Calculated properties

compound; symmetry; system; theory; remark; result
clean Si(100)-p(2×2) with buckled dimers; -; "band of the antisymmetric N-C stretch of CH3 bonded to N (mixed with the rock of CH3 bonded to N; the 2nd highest in wavenumber of 3 such; one mode per cell) at the reacting site after the step HfCp(NMe2)3 → Hf(C5H5)(NMe2)2* + NMe2*, cell area 1.2 nm²"; rev-vdW-DF2; the product may have lower forms; harmonic wavenumber 1120 cm-1
wurtzite AlN; P63mc; B on Al's site next to interstitial N, charge +1, spin 1, about Cs symmetry, nucleus: Al with 4 N at 1.84 to 2.02 Å, 2.02 Å from the atom with the most spin; r2SCAN on HSE06 geometries; "the ground state is unsure; the isotropic part lacks core polarization"; "isotropic ²⁷Al hyperfine coupling a 4.25 MHz; axial ²⁷Al hyperfine coupling b (A∥ = a + 2b) 2.11 MHz"
beta-Ga₂O₃; C2/m; Ca_Ga-V_Ga complex, charge -1, spin 1/2, on the Ga site with 4 O at a mean 1.84 Å and the Ga site with 6 O at a mean 2.00 Å, about C1 symmetry, nucleus: Ga with 4 O at 1.83 to 1.85 Å, 3.96 Å from the atom with the most spin; DD-PBE0 on HSE06 geometries; the isotropic part lacks core polarization; "isotropic ⁶⁹Ga hyperfine coupling a 4.40 MHz; axial ⁶⁹Ga hyperfine coupling b (A∥ = a + 2b) 0.95 MHz"
HfSiO₄; I4₁/amd; F_O-Y_Hf complex, charge -1, spin 1/2, about Cs symmetry, nucleus: Si with 4 O at 1.64 to 1.68 Å, 2.89 Å from the atom with the most spin; HSE06; "this charge is never the stable one; the isotropic part lacks core polarization"; "isotropic ²⁹Si hyperfine coupling a -25.7 MHz; axial ²⁹Si hyperfine coupling b (A∥ = a + 2b) -8.11 MHz"
HfZrO₄; Pc; Ga_Hf-Ta_Hf complex, polar orthorhombic phase, Hf and Zr in alternate (001) planes, charge -1, spin 1/2, about C1 symmetry, nucleus: Hf with 7 O at 2.04 to 2.26 Å, 3.77 Å from the atom with the most spin; DD-PBE0 on HSE06 geometries; "hardly checked against measurements for such a metal; the isotropic part lacks core polarization"; "isotropic ¹⁷⁷Hf hyperfine coupling a 2.53 MHz; axial ¹⁷⁷Hf hyperfine coupling b (A∥ = a + 2b) 0.41 MHz"
trivalent silicon center bonded to two Si and one O near the interface of (001) silicon with a SiO₂ interlayer capped by HfO₂ (model 2); -; 0.5 Å into the Si from interface 1, the upper (001) face of Si against SiO2, total charge 0, reaction: Si• + NH3 → Si-NH2 + H; HSE06 + transition-state theory with a kT/h prefactor; "one path at one site in one model; the bonds that change differ from those named; the released atom ends up bonded, not free; not checked against measurements"; "log10 of the zero-point-corrected reverse rate per second (at 125 °C) -4.1; log10 of the zero-point-corrected reverse rate per second (at 400 °C) 3.1"
α-cristobalite SiO₂(101) with a single-silanol density of 4.9 nm⁻²; -; "reaction O-SiH(NMe2)(OH)* + H2O → O-SiH(OH)2* + HNMe2 (co-reactant's ligand exchange; following O-H* + SiH(NMe2)3 → O-SiH(NMe2)2* + HNMe2 and then O-SiH(NMe2)2* + H2O → O-SiH(NMe2)(OH)* + HNMe2; the grafted Si is bonded to one O of the surface), 1.63 nm² supercell"; transition-state theory on RPBE//r2SCAN+rVV10; "r2SCAN+rVV10 missed its lab check on barriers; a higher saddle may lie on the way"; "log10 of the rate constant of crossing the barrier in s⁻¹ (from the adsorbed state, 300 °C) 4.5; log10 of the rate constant of crossing the barrier in s⁻¹ (from the adsorbed state, 400 °C) 5.6"
second transition state in the aqueous cleavage of the Si-Si bond of SiH2-Si on an edge of a ten-atom cage cut from silicon and capped with H, as on a (100) face (a cluster model of silicon) by F⁻ with NH4⁺; -; "3 further explicit waters, etchant at 1 mol/L, its parts already together, associative path; at this point: Si-Si breaks"; B3LYP-D4/C-PCM; -; "Si-Si distance (bond to the leaving group) 4.473 Å; magnitude of the imaginary frequency 70 cm-1"
pristine Mo(110) slab; -; "band of the antisymmetric Mo-N stretch of NH bonded to three Mo (the higher in wavenumber of 2 such; one mode per cell) at the reacting site after the step NH2* → NH* + H* (earlier: NH2 is adsorbed alone), cell area 1.1 nm²"; PBEsol; "such values missed their lab check in r2SCAN+rVV10; the product may have lower forms"; harmonic wavenumber 422 cm-1
an extra O atom in amorphous Cu50Ta50; -; mean over cells; r2SCAN on a learned potential's geometries; "a learned potential made the glass; too high, as those sites weren't relaxed in DFT"; median energy of its other sites above the most stable 1.60 eV
Al vacancy near the SiO₂/Al₀.₂₅Ga₀.₇₅N interface, polar faces of Al₀.₂₅Ga₀.₇₅N; -; 5.8 Å from interface 1 toward the Al₀.₂₅Ga₀.₇₅N bulk, metal-polar (0001) Al₀.₂₅Ga₀.₇₅N/SiO₂ boundary, bonds to 4 N; r2SCAN; "one site in one model; shallow levels aren't counted; the defect moves or rebonds away from this site"; "stable charge with the Fermi level at the VBM of Al0.25Ga0.75N 3 e; stable charge with the Fermi level at the CBM of Al0.25Ga0.75N -3 e"
a rearranged form of hydroxylated tetragonal SrTiO3(001), SrO-ended, with OH that bridge two Sr and lattice OH, after adsorbing 5.0 HF per nm²; -; 1.21 nm² cell; r2SCAN+rVV10; a rebuilt layer, which a real surface needn't reach; shift of the vacuum level from the unmodified surface (against the potential deep in the slab) 0.86 eV